Simulation summary

According to r2SCAN, Ge-substituted GaP (F-43m, Ga-site dopant fraction 6.25%, dopant concentration 1.5×10²¹ cm⁻³) (periodic dopants in charge state q = 0, undoped lattice parameters from r2SCAN, w/o SOC) (remark: the same calculation in HSE06 missed its lab check; the sampled k-points may miss some valleys) has a m*$_e$,opt of the undoped host at matched carrier density with jellium compensation of 0.401 m_e and a Drude plasma frequency of the pristine host with the same electron concentration and a uniform compensating background of 2.30 eV. According to TASK on r2SCAN geometries, GaAlAs$_2$ (P-4m2) with a substitutional Si concentration of 3.4×10²⁰/cm³ (1.56% of As lattice sites) (ordered alloy, neutral dopants in a periodic supercell, undoped r2SCAN lattice parameters, without SOC) (remark: the same calculation in HSE06 missed its lab check) has a conductivity effective mass of the undoped host with the same number of holes in the rigid-band model of 0.464 m_e and an unscreened intraband plasma energy ħω_p of the dopant-free host with the Fermi level rigidly shifted to the same hole density of 1.01 eV. According to LAK on r2SCAN+rVV10 geometries, 2H-MoSe$_2$ (space group P63/mmc) with Re replacing 4.17% of the Mo atoms (6.7×10²⁰ cm⁻³) (bulk layered host at its undoped r2SCAN+rVV10 lattice constants, regularly spaced neutral dopants, without spin-orbit effects) (remark: the same calculation in HSE06 missed its lab check) has a rigid-band conductivity effective mass of the pure host at the same free-electron density of 0.682 m_e and a bare plasma energy for the same number of electrons in the rigid bands of the undoped host of 1.17 eV. According to LAK on r2SCAN geometries, Si3Ge (P-4m2) with Tl on 4.17% of the Si sites (1.5×10²¹ cm⁻³) (ordered alloy, periodic array of neutral dopants, site beside 2 Si and 2 Ge, at the undoped r2SCAN lattice, site symmetry mm2, no spin-orbit coupling) (remark: the same calculation in HSE06 missed its lab check; another form is close in energy, and other methods may prefer it) has a conductivity effective mass of the undoped host with the same number of holes in the rigid-band model of 0.389 m_e and an unscreened intraband plasma energy ħω_p of the dopant-free host with the Fermi level rigidly shifted to the same hole density of 2.31 eV. At the r2SCAN level, Te-doped GaP (F-43m, 7.7×10²⁰ cm⁻³, 3.12% of P sites substituted) (periodic dopants in charge state q = 0, undoped lattice parameters from r2SCAN, w/o SOC) (remark: the same calculation in HSE06 missed its lab check; the sampled k-points may miss some valleys) shows a m*$_e$,opt of the undoped host at matched carrier density with jellium compensation of 0.419 m_e and a Drude plasma frequency of the pristine host with the same electron concentration and a uniform compensating background of 1.59 eV. At the r2SCAN level, cubic BN (F-43m) with Se/(Se+N) = 6.25% (5.3×10²¹ cm⁻³) (periodic dopants in charge state q = 0, undoped lattice parameters from r2SCAN, w/o SOC) (remark: the same calculation in HSE06 missed its lab check) shows a rigid-band conductivity effective mass of the pure host at the same free-electron density of 0.481 m_e and a bare plasma energy for the same number of electrons in the rigid bands of the undoped host of 3.90 eV. According to TASK on r2SCAN+rVV10 geometries, 2H-MoS$_2$ (space group P63/mmc) with V replacing 3.12% of the Mo atoms (5.8×10²⁰ cm⁻³) (bulk layered host at its undoped r2SCAN+rVV10 lattice constants, regularly spaced neutral dopants, without spin-orbit effects) (remark: the same calculation in HSE06 missed its lab check) has a conductivity effective mass of the undoped host with an equal hole concentration in jellium of 0.813 m_e and a ħω_p (unscreened, undoped host with jellium background, equal hole density) of 0.989 eV. According to LAK on r2SCAN+rVV10 geometries, 2H-MoS2 (P63/mmc) with P on 1.56% of the S sites (5.8×10²⁰ cm⁻³) (bulk layered crystal, periodic array of neutral dopants, at the undoped r2SCAN+rVV10 lattice, no spin-orbit coupling) (remark: the same calculation in HSE06 missed its lab check) has a conductivity effective mass of the undoped host with the same number of holes in the rigid-band model of 0.836 m_e and an unscreened intraband plasma energy ħω_p of the dopant-free host with the Fermi level rigidly shifted to the same hole density of 0.975 eV. At the LAK on r2SCAN geometries level, InAlP$_2$ (P-4m2) with a substitutional Si concentration of 6.8×10²⁰/cm³ (6.25% of Al lattice sites) (ordered alloy, neutral dopants in a periodic supercell, undoped r2SCAN lattice parameters, without SOC) (remark: the same calculation in HSE06 missed its lab check) shows a rigid-band conductivity effective mass of the pure host at the same free-electron density of 0.462 m_e and a bare plasma energy for the same number of electrons in the rigid bands of the undoped host of 1.43 eV. At the r2SCAN level, anatase TiO2 (I41/amd) with H on 0.781% of the O sites (4.6×10²⁰ cm⁻³) (periodic array of neutral dopants, at the undoped r2SCAN lattice, no spin-orbit coupling) (remark: the same calculation in HSE06 missed its lab check) shows a rigid-band conductivity effective mass of the pure host at the same free-electron density of 0.771 m_e and a bare plasma energy for the same number of electrons in the rigid bands of the undoped host of 0.904 eV.